DFT results

Task: estimate the r2SCAN+rVV10 result for C<sub>15</sub>H<sub>10</sub>BrClO<sub>3</sub> (P-1).
Answer: n(C 2p) per atom summed over filled states 2.7, VBM-referenced center of mass of the occupied C 2p partial DOS -4.64 eV, n(H 1s) per atom summed over filled states 0.7, VBM-referenced center of mass of the occupied H 1s partial DOS -5.42 eV, n(O 2p) per atom summed over filled states 4.5 and VBM-referenced center of mass of the occupied O 2p partial DOS -3.38 eV

Q: What does r2SCAN give for CuAlGe<sub>2</sub>S<sub>6</sub> (C2/c)?
A: The n(Cu 3d) per atom summed over filled states is 9.7, the VBM-referenced center of mass of the occupied Cu 3d partial DOS is -1.37 eV, the n(Al 3p) per atom summed over filled states is 1.6, the n(Ge 4s) per atom summed over filled states is 1.2, the VBM-referenced center of mass of the occupied Ge 4s partial DOS is -10.52 eV and the n(Ge 4p) per atom summed over filled states is 2.1.

Q: What does r2SCAN give for YAs<sub>3</sub>O<sub>9</sub> (Cc)?
A: The n(O 2p) per atom summed over filled states is 4.9 and the VBM-referenced center of mass of the occupied O 2p partial DOS is -2.08 eV.

Q: What does r2SCAN give for La<sub>2</sub>Ni<sub>7</sub>Al<sub>12</sub> (P-6)?
A: The n(Al 3p) per atom summed over filled states is 2.3 and the barycentre of the filled part of the Al 3p band referenced to the Fermi energy is -3.70 eV.

Q: What does r2SCAN+rVV10 give for YInTe<sub>2</sub> (R3m)?
A: The n(Te 5p) per atom summed over filled states is 4.5 and the VBM-referenced center of mass of the occupied Te 5p partial DOS is -3.15 eV.

Q: What does r2SCAN give for Ag<sub>2</sub>Mo<sub>3</sub>OSe<sub>6</sub> (P-62m)?
A: The n(Se 4p) per atom summed over filled states is 4.1 and the barycentre of the filled part of the Se 4p band referenced to the Fermi energy is -4.68 eV.

Task: estimate the r2SCAN+rVV10 result for BaGeS<sub>2</sub> (P2<sub>1</sub>/c).
Answer: n(Ba 5p) per atom summed over filled states 6.0, VBM-referenced center of mass of the occupied Ba 5p partial DOS -12.36 eV, n(Ge 4s) per atom summed over filled states 1.7, VBM-referenced center of mass of the occupied Ge 4s partial DOS -6.78 eV, n(Ge 4p) per atom summed over filled states 2.2 and n(S 3p) per atom summed over filled states 4.9

Task: estimate the r2SCAN result for Sr2Rh4Ge3Sb (P-4m2).
Answer: n(Sb 5s) per atom summed over filled states 1.6, barycentre of the filled part of the Sb 5s band referenced to the Fermi energy -10.25 eV, n(Sb 5p) per atom summed over filled states 3.4 and barycentre of the filled part of the Sb 5p band referenced to the Fermi energy -3.93 eV

Q: What does r2SCAN+rVV10 give for Rb<sub>2</sub>AgAcBr<sub>6</sub> (P2<sub>1</sub>/c)?
A: The n(Rb 4p) per atom summed over filled states is 6.0, the VBM-referenced center of mass of the occupied Rb 4p partial DOS is -9.71 eV, the n(Ag 4d) per atom summed over filled states is 9.9, the VBM-referenced center of mass of the occupied Ag 4d partial DOS is -1.77 eV, the n(Ac 6d) per atom summed over filled states is 1.7 and the n(Ac 5f) per atom summed over filled states is 0.4.

Q: What does r2SCAN give for Sc<sub>2</sub>Sn (P6<sub>3</sub>/mmc)?
A: The n(Sc 3d) per atom summed over filled states is 1.9, the barycentre of the filled part of the Sc 3d band referenced to the Fermi energy is -1.59 eV, the n(Sn 5s) per atom summed over filled states is 1.4, the barycentre of the filled part of the Sn 5s band referenced to the Fermi energy is -8.02 eV, the n(Sn 5p) per atom summed over filled states is 3.4 and the barycentre of the filled part of the Sn 5p band referenced to the Fermi energy is -2.72 eV.

Q: What does r2SCAN+rVV10 give for C<sub>10</sub>H<sub>11</sub>N<sub>3</sub>O<sub>2</sub>S (Cc)?
A: The n(C 2p) per atom summed over filled states is 2.7, the VBM-referenced center of mass of the occupied C 2p partial DOS is -5.41 eV, the n(H 1s) per atom summed over filled states is 0.6, the VBM-referenced center of mass of the occupied H 1s partial DOS is -6.20 eV, the n(O 2p) per atom summed over filled states is 4.7 and the VBM-referenced center of mass of the occupied O 2p partial DOS is -3.65 eV.

Task: estimate the r2SCAN+rVV10 result for SrLaBi (I4/mmm).
Answer: n(Bi 6p) per atom summed over filled states 4.3 and barycentre of the filled part of the Bi 6p band referenced to the Fermi energy -2.38 eV

Q: What does r2SCAN+U+rVV10 give for CuCr<sub>2</sub>O<sub>7</sub>·2H<sub>2</sub>O (P2<sub>1</sub>/c)?
A: The n(H 1s) per atom summed over filled states is 0.3 and the VBM-referenced center of mass of the occupied H 1s partial DOS is -6.95 eV.

Q: What does r2SCAN give for In<sub>2</sub>HfTeO<sub>8</sub> (Cmmm)?
A: The n(Te 5s) per atom summed over filled states is 0.7, the VBM-referenced center of mass of the occupied Te 5s partial DOS is -9.58 eV, the n(Te 5p) per atom summed over filled states is 1.2, the VBM-referenced center of mass of the occupied Te 5p partial DOS is -5.60 eV, the n(O 2p) per atom summed over filled states is 5.0 and the VBM-referenced center of mass of the occupied O 2p partial DOS is -2.33 eV.

Task: estimate the r2SCAN result for Pb5Bi17O23(PO4)5 (Cm).
Answer: n(Bi 6p) per atom summed over filled states 1.4, VBM-referenced center of mass of the occupied Bi 6p partial DOS -3.48 eV, n(P 3p) per atom summed over filled states 1.1, VBM-referenced center of mass of the occupied P 3p partial DOS -5.05 eV, n(O 2p) per atom summed over filled states 5.0 and VBM-referenced center of mass of the occupied O 2p partial DOS -2.62 eV

Task: estimate the r2SCAN result for InGeSbO<sub>6</sub> (P4<sub>2</sub>nm).
Answer: n(Ge 4p) per atom summed over filled states 0.9, VBM-referenced center of mass of the occupied Ge 4p partial DOS -4.89 eV, n(Sb 5s) per atom summed over filled states 0.7, VBM-referenced center of mass of the occupied Sb 5s partial DOS -8.55 eV, n(Sb 5p) per atom summed over filled states 1.1 and VBM-referenced center of mass of the occupied Sb 5p partial DOS -4.97 eV